DFT results

formula & system & method & remark & result \\
\hline
interstitial H near the HfO₂/Ge(001) interface & 0.1 Å into the Ge from interface 2, the lower (001) face of Ge against HfO2, bonded to 1 O at charge +1, bonded to 1 O at charge -1 & r²SCAN & one site in one model; includes a wider rearrangement of the stack; the H stays a proton, with its electrons on the stack's own atoms; its depth differs with its charge; the same calculation in HSE06 missed its lab check & effective correlation energy U (negative for negative-U behavior), charge state 0 -1.71 eV \\
interstitial germanium near the interface of a HfO₂/SiO₂ stack on Si₀.₇₅Ge₀.₂₅(001) strained to the Si lattice & 0.9 Å into the Si0.75Ge0.25 from interface 4, the lower (001) face of Si0.75Ge0.25 against SiO2, bonded to 3 O at charge +2, bonded to 2 Si at charge -1 & HSE06 & one site in one model; this method missed its lab check & effective correlation energy U (negative for negative-U behavior), charge state 0 1.88 eV \\
interstitial H near the interface of orthorhombic HfO2(100) on amorphous Al2O3 & 0.2 Å into the amorphous Al2O3 from interface 1, bonded to 1 O at charge +1, bonded to 2 Al at charge -1 & r²SCAN & one site in one model; the H stays a proton, with its electrons on the stack's own atoms; its depth differs with its charge; the same calculation in HSE06 missed its lab check & effective correlation energy U (negative for negative-U behavior), charge state 0 -2.81 eV \\
O vacancy near the interface of nitrided SiO2 on Si0.75Ge0.25(110) strained to Si & 3.4 Å into the amorphous SiO2 from interface 1, at a site bonded to 2 Si & HSE06 & one site in one model; this method missed its lab check & effective correlation energy U (negative for negative-U behavior), charge state +1 -1.54 eV \\
oxygen interstitial in low-density a-InGaZnO₄ with a density of 5.53 g cm⁻³ & at a site where it rests at charge 0 as a peroxide ion, with O bonded to Zn at 2.00 Å, Ga at 2.05 Å, In at 2.38 Å, and O bonded to Zn at 1.97 Å, Zn at 2.11 Å & HSE06 & a learned potential made the glass; not checked against measurements, and a related check on crystals missed; a single hole may be bound too weakly; one site in one model; includes a lasting rearrangement of the glass & correlation energy U including structural relaxation -0.12 eV \\
interstitial H near the interface of pseudomorphic Si on Si0.75Ge0.25(001) & 4.1 Å into the Si from interface 1, bonded to 2 Si at charge +1, bonded to 1 Si at charge -1 & TASK & one site in one model; the same calculation in HSE06 missed its lab check & effective correlation energy U (negative for negative-U behavior), charge state 0 -0.09 eV \\
O-site N near the a-HfO₂/a-InGa₃Zn₂O₈ interface & 0.6 Å into the amorphous InGa3Zn2O8 from interface 1, at a site bonded to 1 Ga + 1 Hf + 1 Zn & r²SCAN & one site in one model; includes a wider rearrangement of the stack; not converged with the cell's size; the same calculation in HSE06 missed its lab check & effective correlation energy U (negative for negative-U behavior), charge state +3 0.23 eV; effective correlation energy U (negative for negative-U behavior), charge state +2 0.49 eV; effective correlation energy U (negative for negative-U behavior), charge state +1 0.13 eV; effective correlation energy U (negative for negative-U behavior), charge state 0 -0.37 eV \\
an N vacancy near the interface of SiO2 on the polar faces of Al0.25Ga0.75N & 5.9 Å into the Al0.25Ga0.75N from interface 2, the N face, (000-1), of Al0.25Ga0.75N against SiO2, at a site bonded to 2 Al + 2 Ga & TASK & one site in one model; not converged with the cell's size; an unsure charge correction; the same calculation in HSE06 missed its lab check & effective correlation energy U (negative for negative-U behavior), charge state +2 0.13 eV; effective correlation energy U (negative for negative-U behavior), charge state +1 2.03 eV \\
interstitial H near the interface of amorphous La2O3 on amorphous HfO2 & 3.8 Å into the amorphous HfO2 from interface 1, bonded to 1 O at charge +1, bonded to 2 Hf + 2 La at charge -1 & r²SCAN & one site in one model; its depth differs with its charge; the same calculation in HSE06 missed its lab check & effective correlation energy U (negative for negative-U behavior), charge state 0 -3.59 eV \\
a P vacancy near the interface of Al2O3 on In-terminated InP(001) & 2.0 Å into the InP from interface 1, the upper cation-terminated (001) face of InP against Al2O3, at a site bonded to 4 In & HISS & one site in one model; includes a wider rearrangement of the stack; a charge may be bound only by the small cell; the same calculation in HSE06 missed its lab check & effective correlation energy U (negative for negative-U behavior), charge state +1 1.87 eV \\
near-interface hydrogen interstitial in a-SiO₂/ML-MoS₂ & 5.1 Å into the amorphous SiO2 from interface 2, bonded to 1 O at charge +1, bonded to 1 Si at charge -1 & HISS & one site in one model; its depth differs with its charge; the same calculation in HSE06 missed its lab check & effective correlation energy U (negative for negative-U behavior), charge state 0 -0.95 eV \\
interstitial O atom in the vicinity of the a-HfO₂/a-In₃GaZn₂O₈ interface & 4.3 Å into the amorphous In3GaZn2O8 from interface 2, bonded to 2 In + 2 Zn at charge +2, bonded to 3 In + 1 Zn at charge -2 & HSE06 & one site in one model; the defect moves or rebonds away from this site; its depth differs with its charge; this method missed its lab check & effective correlation energy U (negative for negative-U behavior), charge state +1 0.66 eV \\
interstitial N near the interface of SiO2 on Si(001) (model 2) & 1.3 Å into the Si from interface 1, bonded to 3 Si at charge +1, bonded to 3 Si at charge -1 & r²SCAN & one site in one model; includes a wider rearrangement of the stack; the defect moves or rebonds away from this site; the same calculation in HSE06 missed its lab check & effective correlation energy U (negative for negative-U behavior), charge state 0 0.01 eV \\
oxygen vacancy (V_O) close to the interface between amorphous ZrO₂ and amorphous SiO₂ & 2.7 Å into the amorphous SiO2 from interface 2, at a site bonded to 2 Si & HSE06 & one site in one model; not converged with the cell's size; this method missed its lab check & effective correlation energy U (negative for negative-U behavior), charge state +1 -1.19 eV \\
an interstitial O2 molecule in amorphous In-Ga-Zn oxide (In:Ga:Zn = 1:1:2) & at a site beside a void where it rests at charge 0 as a triplet O2 molecule, with O bonded to Zn at 2.38 Å, Zn at 2.41 Å, and O bonded to no metal & HISS & a learned potential made the glass; not checked against measurements, and a related check on crystals missed; one site in one model & correlation energy U including structural relaxation 0.00 eV \\
interstitial O atom in the vicinity of the a-HfO₂/a-SiO₂ interface & 3.4 Å into the amorphous HfO2 from interface 2, bonded to 2 O at charge +2, bonded to 4 Hf at charge -2 & TASK & one site in one model; not converged with the cell's size; its depth differs with its charge; the same calculation in HSE06 missed its lab check & effective correlation energy U (negative for negative-U behavior), charge state +1 -1.00 eV \\
interstitially incorporated H close to where the SiO₂ film meets the 4H-SiC(112̄0) substrate & 1.5 Å into the 4H-SiC from interface 1, bonded to 1 C + 1 Si at charge +1, bonded to 2 Si at charge -1 & TASK & one site in one model; the same calculation in HSE06 missed its lab check & effective correlation energy U (negative for negative-U behavior), charge state 0 -0.70 eV \\
Ga vacancy near the SiO₂/GaN(11̄00) interface & 6.3 Å into the GaN from interface 1, at a site bonded to 4 N & r²SCAN & one site in one model; the same calculation in HSE06 missed its lab check & effective correlation energy U (negative for negative-U behavior), charge state -1 0.40 eV; effective correlation energy U (negative for negative-U behavior), charge state -2 0.47 eV \\
near-interfacial N_i defect in a SiO₂/Si₃N₄ stack & 1.7 Å into the amorphous SiO2 from interface 1, bonded to 3 Si at charge +1, bonded to 2 Si at charge -3 & r²SCAN & one site in one model; includes a wider rearrangement of the stack; the defect moves or rebonds away from this site; not converged with the cell's size; its depth differs with its charge; the same calculation in HSE06 missed its lab check & effective correlation energy U (negative for negative-U behavior), charge state -1 1.39 eV; effective correlation energy U (negative for negative-U behavior), charge state -2 -1.21 eV \\
oxygen vacancy (V_O) close to the interface between amorphous La₂O₃ and amorphous SiO₂ & 6.0 Å into the amorphous SiO2 from interface 1, at a site bonded to 2 Si & r²SCAN & one site in one model; the same calculation in HSE06 missed its lab check & effective correlation energy U (negative for negative-U behavior), charge state +1 -0.52 eV; effective correlation energy U (negative for negative-U behavior), charge state 0 5.98 eV; effective correlation energy U (negative for negative-U behavior), charge state -1 -1.71 eV \\
vacant As site close to the coherent, pseudomorphic In₀.₅Ga₀.₅As/InP(001) interface & 9.6 Å into the In0.5Ga0.5As from interface 2, at a site bonded to 2 Ga + 2 In & HISS & one site in one model; the defect moves or rebonds away from this site; not converged with the cell's size; the same calculation in HSE06 missed its lab check & effective correlation energy U (negative for negative-U behavior), charge state -2 -0.29 eV \\
O_i at the a-SiO₂/a-InGaZnO₄ interface (model no. 2) & 0.4 Å into the amorphous SiO2 from interface 2, bonded to 2 O at charge +2, bonded to 1 Si + 2 Zn at charge -2 & HISS & one site in one model; the same calculation in HSE06 missed its lab check & effective correlation energy U (negative for negative-U behavior), charge state +1 -0.01 eV \\
O vacancy near the interface of HfO2/SiO2 on Si(001) (model 2) & 3.7 Å into the amorphous HfO2 from interface 3, the second interface of SiO2 with HfO2, at a site bonded to 3 Hf & HISS & one site in one model; a lower structure may be missing; the same calculation in HSE06 missed its lab check & effective correlation energy U (negative for negative-U behavior), charge state +1 -0.02 eV \\
a Ga vacancy near the interface of pseudomorphic Al0.5Ga0.5N on GaN(0001) & 4.2 Å into the GaN from interface 2, the N face, (000-1), of GaN against Al0.5Ga0.5N, at a site bonded to 4 N & r²SCAN & one site in one model; the defect moves or rebonds away from this site; a broken-symmetry spin state; the same calculation in HSE06 missed its lab check & effective correlation energy U (negative for negative-U behavior), charge state +2 -0.39 eV; effective correlation energy U (negative for negative-U behavior), charge state +1 0.11 eV \\
interstitial H near the interface of amorphous Y2O3 on amorphous SiO2 & 5.6 Å into the amorphous Y2O3 from interface 2, bonded to 1 O + 1 Y at charge +1, bonded to 4 Y at charge -2 & HSE06 & one site in one model; the H stays a proton, with its electrons on the stack's own atoms; its depth differs with its charge; this method missed its lab check & effective correlation energy U (negative for negative-U behavior), charge state 0 -2.06 eV; effective correlation energy U (negative for negative-U behavior), charge state -1 3.60 eV \\
interstitial H in the near-interface region of the HfO₂/GaN(0001) system & 1.1 Å into the amorphous HfO2 from interface 1, the Ga face, (0001), of GaN against HfO2, bonded to 1 O at charge +1, bonded to 1 Ga + 1 Hf at charge -1 & TASK & one site in one model; the H stays a proton, with its electrons on the stack's own atoms; its depth differs with its charge; the same calculation in HSE06 missed its lab check & effective correlation energy U (negative for negative-U behavior), charge state 0 -4.26 eV \\
H interstitial near the interface of pseudomorphic In₀.₅Ga₀.₅P with GaAs(001) & 4.2 Å into the GaAs from interface 1, bonded to 1 As + 1 Ga at charge +1, bonded to 1 Ga at charge -1 & TASK & one site in one model; its depth differs with its charge; the same calculation in HSE06 missed its lab check & effective correlation energy U (negative for negative-U behavior), charge state 0 -0.83 eV \\
Hf-site Zn near the a-HfO₂/a-InGaZn₄O₇ interface & 1.0 Å into the amorphous HfO2 from interface 2, at a site bonded to 7 O & HISS & one site in one model; includes a wider rearrangement of the stack; involves a charge at which the stack's own anions bond to each other; the same calculation in HSE06 missed its lab check & effective correlation energy U (negative for negative-U behavior), charge state 0 0.99 eV \\
Si on Hf's site near the interface of orthorhombic Hf0.5Zr0.5O2(100) on amorphous SiO2 & 0.1 Å into the amorphous SiO2 from interface 1, at a site bonded to 6 O & r²SCAN & one site in one model; includes a wider rearrangement of the stack; not converged with the cell's size; the same calculation in HSE06 missed its lab check & effective correlation energy U (negative for negative-U behavior), charge state -1 -0.97 eV \\
Al-site Mo near the a-Al₂O₃/a-InGa₃Zn₂O₈ interface & 0.0 Å into the amorphous InGa3Zn2O8 from interface 1, at a site bonded to 5 O & HSE06 & one site in one model & effective correlation energy U (negative for negative-U behavior), charge state +2 1.18 eV \\
interstitial H near the interface of amorphous Al2O3 on amorphous Si3N4 & 3.8 Å into the amorphous Si3N4 from interface 2, bonded to 1 N at charge +1, bonded to 1 Si at charge -1 & r²SCAN & one site in one model; its rebonding leaves an atom further out short of a bond; the H stays a proton, with its electrons on the stack's own atoms; not converged with the cell's size; its depth differs with its charge; the same calculation in HSE06 missed its lab check & effective correlation energy U (negative for negative-U behavior), charge state 0 -2.34 eV \\
H_i near the SiO₂/Si₀.₅Ge₀.₅(001) interface, Si₀.₅Ge₀.₅ coherently strained to Si & 8.6 Å into the Si0.5Ge0.5 from interface 1, bonded to 1 Ge + 1 Si at charge +1, bonded to 1 Si at charge -1 & r²SCAN & one site in one model; includes a wider rearrangement of the stack; the same calculation in HSE06 missed its lab check & effective correlation energy U (negative for negative-U behavior), charge state 0 -0.46 eV \\